First-principles data

HSEsol+SOC predicts that IrPdCuGa (space group #216) (+2% biaxial strain in the (001) plane, other dimensions held) has a density of states within about 0.2 eV of the Fermi energy of 0.254 states/eV per atom, a mean Fermi speed of 7.143 10⁵ m/s, an E(ε) − E(0) of 14.74 meV atom⁻¹ and a mean biaxial stress (tension positive) of 8.570 GPa.
r²SCAN predicts that Mn2CoZn (space group P4mm) (at 10 GPa) has a density of states within about 0.2 eV of the Fermi energy of 0.696 states/eV per atom, a mean Fermi speed of 2.190 10⁵ m/s, an electron spin polarization in an energy window around E_F of 39.89 % and a highest spin magnetic moment among all atomic sites of 3.305 μB.
WC predicts that Cd8Al (space group I4/mmm) has a density of states within about 0.2 eV of the Fermi energy of 0.336 states/eV per atom.
r²SCAN predicts that YGa2Ge2 (space group #139) has a density of states within about 0.2 eV of the Fermi energy of 0.327 states/eV per atom, a direction-averaged Drude plasma frequency of 7.177 eV, a bare in-plane plasma frequency ω_p,ab of 8.520 eV, a c-axis Drude plasma frequency of 3.057 eV, a (ρλ)_avg over directions of 10.80 10⁻¹⁶ Ω m² and an in-plane ρλ product of 7.912 10⁻¹⁶ Ω m².
HSE predicts that VPt2Se4Te2 (space group C2/m) has a density of states within about 0.2 eV of the Fermi energy of 0.201 states/eV per atom, an electron spin polarization in an energy window around E_F of 12.17 % and a highest spin magnetic moment among all atomic sites of 1.882 μB.
DFT-LDA gives TiCo4Pt (space group F-43m) a density of states within about 0.2 eV of the Fermi energy of 1.607 states/eV per atom, an electron spin polarization in an energy window around E_F of -69.49 % and a highest spin magnetic moment among all atomic sites of 1.396 μB.
r2SCAN+SOC gives Ba2AgAuAs2 (space group P-6m2) a density of states within about 0.2 eV of the Fermi energy of 0.021 states/eV per atom.
r2SCAN-L gives YZr3 (space group #123) a density of states within about 0.2 eV of the Fermi energy of 1.427 states/eV per atom and a mean Fermi speed of 2.589 10⁵ m/s.